Simulation summary

r²SCAN run on Na₂BeGeS₄ [I4̄, tetragonal] finished: calculated Eg = 3.3 eV
r2SCAN+U shifted to the HSE06 gap run on Pb₂VO(PO₄)₂ [P2₁/c, monoclinic] finished: zero-frequency electronic refractive index = 1.88, electronic contribution to the dielectric constant = 3.54, refractive index at 589 nm = 1.91, Δn(λ → ∞) = 0.109, birefringence at 589 nm = 0.117, Abbe number = 39
r²SCAN run on Nb-Ru-Zn compound NbRuZn₄ [F4̄3m, cubic] finished: modulus of elasticity in shear = 82.0 GPa, elastic modulus = 212 GPa, Poisson's ratio (μ) = 0.29, density = 9.15 g/cm3, hydrostatic bulk modulus = 170 GPa, universal elastic anisotropy index = 0.09
r²SCAN run on yttrium iridium aluminum germanide Y₂IrAl₄Ge₂ [I4/mmm, tetragonal] (remark: metallic, and in good metals electrons carry most of the heat) finished: κel at 300 K from the Wiedemann–Franz relation = 27 W/m-K, Pugh's ratio B/G = 1.52, speed of longitudinal sound waves = 5.64 km/s, transverse sound velocity = 3.34 km/s, average sound velocity = 3.70 km/s, Debye temperature θD = 411 K, κph,min = 0.96 W/m-K
r2SCAN+U run on W₂(PO₄)₃ [R3̄, rhombohedral] finished: atomic volume = 14 Å3/atom
r2SCAN+rVV10 run on sodium magnesium indium iodide Na₃MgIn₃I₈ [R3̄m, rhombohedral] finished: enthalpy of formation = -1.0 eV/atom
r²SCAN run on calcium neptunium vanadium oxide Ca₂NpVO₆ [P2₁/c, monoclinic] finished: local magnetic moment on Np = 1.98 Bohr magnetons, local magnetic moment on V = 1.38 Bohr magnetons
r²SCAN run on LaRu₂GeP [I4mm, tetragonal], 99Ru Mössbauer spectrum finished: δ(Ru) relative to metallic Ru = -0.44 mm/s, eQV_zz(Ru) = 0.20 mm/s, electric field gradient Vzz at Ru = 2.55 ×10²¹ V/m², Ru quadrupolar asymmetry parameter ηQ = 0.66